SCAN+rVV10 gives the (100) CrTa4 surface (I4/m, no. 87) (3.6 Å film) a net magnetic moment μ of 0.76 μB/atom.
r2SCAN+rVV10 predicts that the (10-11) Co6V7 surface (R-3m, no. 166) (8.0 Å film) has a specific surface energy of 3.59 J/m².
HISS gives La substituting for Sr in SrCa2Zn2 (C2/m) (1 in 5) a N(E) within ~0.4 eV of E_F of 0.670 states/eV per atom.
DFT-HSE06 gives V substituting for Mo in TiMoAl4 (I-4m2) (1 in 4) a N(E) within ~0.4 eV of E_F of 0.371 states/eV per atom.
r2SCAN+SOC predicts that neutral Pd_{Sb} in Cu4PdSb (F-43m, no. 216) (24-atom cell, from the pure elements) has a ΔE_f of -0.06 eV.
WC gives the (100) Ca2GeP2 surface (Cmc21, no. 36) (7.6 Å film) an electron affinity of 2.17 eV.
HISS+SOC gives neutral Si_{Te} in La5Si2Te (Fmmm, no. 69) (32-atom cell) a N(E) within ~0.4 eV of E_F of 0.841 states/eV per atom.
DFT-HSE06 predicts that neutral Sc_{Ru} in GaRuSc (P-62m, no. 189) (27-atom cell, from the pure elements) (remark: doubtful: it includes the strain energy of another functional's geometry) has a ΔE_f of 1.19 eV.
SCAN+rVV10 gives the (110) Hf2MgZr surface (P4mm, no. 99) (8.8 Å film) a workfunction of 3.85 eV.
PET-OMat-S+D3(BJ) (machine-learned potential) predicts that Ga4NAs2Sb (I-42m) has a bulk modulus K of 78 GPa.
DFT-r2SCAN predicts that Mn_{Ga} in D03 Fe3Ga (Fm-3m, no. 225) (1 in 8) has an a-axis lattice constant of 5.798 angstrom, an average bond length at the dopant site (8 nearest neighbors) of 2.476 angstrom and a per-atom volume change ΔV/V_0 of 0.172 %.
r2SCAN+D4 predicts that a two-dimensional crystal of BiSbTe3 (Pmn21, no. 31) (2 layers) has a harmonic mean of the directional hole effective masses of 0.570 m0.
PET-OMAD-S (machine-learned potential) predicts that neutral Vac_{Si} in BaSi (Pnma, no. 62) (32-atom cell, Si-rich) has a ΔE_f of 1.58 eV.
AK13 predicts that Sb_{S} in HgMgS2 (R-3m, no. 166) (1 in 14) (remark: doubtful) has a theoretical largest spacing between adjacent energy levels near the Fermi level of 0.862 eV.
DFT-r2SCAN gives Bi4La3Li3 (I-43d, no. 220) a theoretical E_g of 0.50 eV.
DFT-PBEsol predicts that AlC2STi4 (P-6m2, no. 187) has a lowest optical phonon frequency at Γ (imaginary shown as negative) of 129.5 cm⁻¹.
optB86b-vdW predicts that CaS2Y (P63/mmc, no. 194) has a N(E) within ~0.4 eV of E_F of 0.351 states/eV per atom.
PET-OMat-S (machine-learned potential) gives Ni substituting for Au in BaMg2Au2 (I4/mmm) (1 in 10) a ΔE_sub of 1.60 eV.
DFT-PBEsol gives AlMnPtTi (F-43m, no. 216) (remark: doubtful: the gap is so narrow that the bands may be inverted) a CBM effective mass of 0.76 m0.
DFT-r2SCAN gives the (010) surface of Ge3SiC4 (Cm) (13.0 Å film) an electron affinity of 4.92 eV.
DFT (LDA) predicts that the (101) CuSr2 surface (I4/mmm, no. 139) (11.0 Å film) has a theoretical E_g of 0.00 eV.
HISS predicts that Cu4LaP3 (P4/mmm, no. 123) has a N(E) within ~0.4 eV of E_F of 0.264 states/eV per atom.
PET-MAD-S 1.6 (machine-learned potential) gives Ba2CaPbSSe3 (P1, no. 1) a bulk modulus K of 46 GPa.
HSE06+D3(BJ) gives Se10Sn2Ti2Zr (C2/m, no. 12) a theoretical E_g of 0.72 eV.